Within PET-OMAD-S+D3(BJ) (machine-learned potential), HgGaAlTe2Se2 (C2) is found to have a mean atomic volume of 27.0 A^3/atom.